Calculated properties

[DFT (LDA)] Ti2GeO6 in P42/mnm, (001) surface, 17.6 Å film: VBM depth below vacuum = 6.26 eV
[DFT (LDA)] TaRu2Ge, thin film exposing the (100) face, about 8 Å thick (on the ordered crystal's own axes), with Cu for the outermost Ru: vacuum work function = 4.61 eV
[DFT-HSE06] tetragonal Ga3Al2N2P3 in #119, neutral N_P center (next to 4 Ga), 50-atom cell: calculated largest eigenvalue gap in the neighborhood of the Fermi level = 0.816 eV, calculated energy of the lowest unoccupied state relative to the highest occupied state = 0.816 eV
[DFT-r2SCAN] hexagonal RbBrCl2 in #194: a-axis length = 5.348 Å, c lattice constant = 14.54 Å
[r2SCAN+D4] (1 0 1) tetragonal BaIn2Te4 surface in #125, 10.9 Å film: electron affinity (EA) = 4.07 eV
[DFT-PBEsol] (1 0 0) tetragonal K2CdGeSe4 surface in #82, 3.8 Å film: VBM depth below vacuum = 5.02 eV
[HISS] Ba5Ca in P4/mmm, neutral Ca interstitial, 24-atom cell: electronic density of states near the Fermi level (within about 0.4 eV) = 1.213 states/eV per atom
[DFT-HSE06] (1 0 0) tetragonal Na2Fe2OSe2 surface in #139, 10.0 Å film (remark: doubtful: it includes the strain energy of another functional's geometry): surface energy γ = 0.73 J/m^2